DFT results

| Crystal | Space group | System | Theory | Calculated electronic band gap [eV] |
|---|---|---|---|---|
| Mg4PdBi | C2/c | - | DFT-HSE06 | 0.00 |
| CaMg5Ag2(100) surface | Immm | 7.2 Å film | rMS-RPBEl | 0.00 |
| HfZrW2Ag2 | Imma | - | HISS | 0.00 |
| Mg2PbS3 | - | (11-20) thin film, about 8 Å thick (on the ordered crystal's own axes) | optB86b-vdW | 1.61 |
| Rb2AgVSe4(100) surface | Fddd | 7.4 Å film | DFT-PBEsol | 0.00 |
| VNbO4 | Pbcn | (010) surface, 5.7 Å film | DFT-HSE06 | 1.74 |
| Au6Ag2Zn3(100) surface | C2/m | 9.2 Å film | DFT-PBEsol | 0.00 |
| ZnHgIn8Sb8Se2 | Cm | - | DFT-HSE06 | 0.24 |
| PtSbAs(001) surface | P213 | 12.4 Å film | N12-SX | 0.36 |
| IrPt2Sn4(11-20) surface | R-3m | 10.6 Å film | DFT-HSE06 | 0.00 |
| LiCaCoH6(110) surface | F-43m | 9.4 Å film | DFT-HSE06 | 4.35 |
| Ti2Cr2C3(110) surface | C2/m | 11.3 Å film | DFT-HSE06 | 0.00 |